Calculations on orthorhombic Hg2Cd2SrBa (Imm2) with PET-OMAD-S (machine-learned potential) yield a transverse speed of sound in a polycrystal of 1.320 km/s and an elastic Debye temperature of 145.7 K.

With HSE06, we obtain for the (101) surface plane of tetragonal Mn4MoV5 (P4/mmm) (11.3 Å thick) (remark: doubtful: it includes the strain energy of another functional's geometry) a surface energy of 3.71 J/m².

Calculations on the (110) surface plane of tetragonal CuNiSc (I4mm) (11.3 Å thick) with LDA yield a theoretical band gap of 0.00 eV.

Calculations on the (110) surface plane of cubic AlCo2Mo (Fm-3m) (6.2 Å thick) with HSE06 (remark: doubtful: it includes the strain energy of another functional's geometry) yield a surface energy of 2.57 J/m².

With r2SCAN, we obtain for trigonal ordered Hf0.5Zr1.5N (P-3m1) a density of states within about 0.4 eV of the Fermi level of 0.670 states/eV per atom.

Calculations on a ruthenium-for-copper substitution in tetragonal CuCaO2 (P4/mmm) (1 out of 8) with HSE06 (remark: doubtful: differences from other cells or methods may come from unequal k-meshes, smearings or other settings) yield a largest spin moment on one atom of 1.844 μB.

Calculations on monoclinic Ga4In3P2As5 (Cm) with MACE-MPA-0 (machine-learned potential) yield a formation energy of -0.30 eV per atom.

With HSE06, we obtain for a neutral gallium-on-tellurium antisite in triclinic GaInZnSe3Te (P1) (supercell size: 35 atoms, reference: pure elements) (remark: doubtful: it includes the strain energy of another functional's geometry) a formation energy of 2.35 eV.

With PBEsol, we obtain for the (010) surface plane of monoclinic KNO2 (P21/c) (4.8 Å thick) an electron affinity of 2.58 eV.

With PBEsol+D3(BJ), we obtain for the (100) surface of LaInOSe2 (P4/nmm) (8.2 Å film) an electron affinity of 3.22 eV.

Calculations on a neutral missing platinum atom (site 2 of 5) in triclinic ordered PtSe1.8Te0.2 (P1) (30-atom host supercell) with r2SCAN+rVV10 yield a density of states within about 0.4 eV of the Fermi level of 0.350 states/eV per atom.

Calculations on a platinum-for-manganese substitution in cubic AlMn (Pm-3m) (12.5% Pt-doped) with r2SCAN (remark: doubtful: the k-mesh, or the interpolation on it, may be too coarse) yield a change in volume per atom of 1.483 %.

With r2SCAN, we obtain for Ca2Ga3Al (Cm) a formation energy of -0.53 eV per atom.

Calculations on As substituting for Ga in hexagonal InGaO3 (P63/mmc) (1 in 6) with r2SCAN yield a theoretical widest gap near the Fermi level of 1.435 eV and a theoretical gap between filled and empty levels of 1.435 eV. As measured, undoped InGaO3 (β-Ga2O3 type, C2/m) has a band gap of 3.3 eV (approximate).

With r2SCAN, we obtain for a neutral Ge vacancy (site 4 of 6) in SnGe11 (P-4m2) (24-atom cell, Ge-rich) a formation energy of 2.74 eV.

Calculations on a neutral N vacancy (next to 4 Hf and 2 Y) in Y2HfN3 (I4/mmm) (30-atom cell, from the pure elements) with MS-PBEl (remark: doubtful: it includes the strain energy of another functional's geometry) yield a formation energy of 3.28 eV.

With r2SCAN+rVV10, we obtain for quadruple perovskite Al4Mn3YO12 (remark: not the ground state) a hole mass (harmonic mean over directions) of 3.163 m_e and a largest spin moment on one atom of 3.469 μB.

With HSE06, we obtain for the (110) surface of Gd2Ge2O7 (C2/m) (16.6 Å film) a theoretical band gap of 5.19 eV.

Calculations on monoclinic SiGeC3 (Cm) with HSE06 yield a theoretical band gap of 1.13 eV.

With MACE-MPA-0 (machine-learned potential), we obtain for rhombohedral ZnCr2C (R-3m) an elastic constant C44 of 60.38 GPa, a Poisson's ratio (Hill average) of 0.256, a longitudinal speed of sound in a polycrystal of 5.959 km/s, a transverse speed of sound in a polycrystal of 3.411 km/s and an elastic Debye temperature of 504.0 K.

Calculations on a nitrogen-for-oxygen substitution in orthorhombic Sn3Lu5O (Fmmm) (1 out of 4) with HSE03 yield a density of states within about 0.4 eV of the Fermi level of 0.467 states/eV per atom.

With PET-OMat-S+D3(BJ) (machine-learned potential), we obtain for a selenium-for-sulfur substitution in monoclinic KN2O2SF5 (P21/m) (1 out of 4) a substitution energy of 0.60 eV.

Calculations on rhombohedral VAg3S3Se (R3m) with TASK yield a hole mass (harmonic mean over directions) of 0.747 m_e and a median energy of the optical transitions of 4.222 eV.

With mBEEF, we obtain for a 2D slab of monoclinic TiZr2HfS8 (P2) (1-layer slab) an ionization energy of 6.87 eV.

With PBEsol, we obtain for a (110) film of Ni2CuSb (about 10 Å thick, with Ag for the outermost Cu) a density of states within about 0.2 eV of the Fermi level of 0.623 states/eV per atom.

With PBEsol, we obtain for the (100) surface plane of tetragonal InAu2Ni (I4/mmm) (4.0 Å thick) a density of states within about 0.2 eV of the Fermi level of 0.597 states/eV per atom.

Calculations on the neutral carbon interstitial in tetragonal CrSi (P4/nmm) (32-atom cell, Cr-rich growth conditions) with HSE06 (remark: doubtful: it includes the strain energy of another functional's geometry) yield a formation energy of 2.34 eV.

Calculations on tetragonal Sn2In2RuMn (P4212) with BEEF-vdW yield a density of states within about 0.4 eV of the Fermi level of 0.586 states/eV per atom, a spin polarisation near the Fermi level of -16.22 % and a largest spin moment on one atom of 2.888 μB.

Calculations on the (001) surface plane of tetragonal TiCu2Li2S4 (I-42m) (16.8 Å thick) with r2SCAN+rVV10 yield an ionization energy of 3.86 eV.

With DD-RSH-CAM, we obtain for N substituting for O in Rb2PdO2 (Immm) (1 in 14) a theoretical widest gap near the Fermi level of 3.800 eV, a theoretical gap between filled and empty levels of 3.800 eV, a net spin moment of the cell of 1 μB and a largest spin moment on one atom of 0.703 μB.

Calculations on a 2D slab of rhombohedral ScSiSe3 (R-3) (2 layers thick) with HSE12 yield an ionization energy of 6.95 eV.

With SOGGA, we obtain for a neutral missing zinc atom (site 2 of 5) in monoclinic Zn5Cd5S8Se2 (Cm) (supercell size: 40 atoms, reference: pure elements) (remark: doubtful: it includes the strain energy of another functional's geometry) a formation energy of 4.01 eV.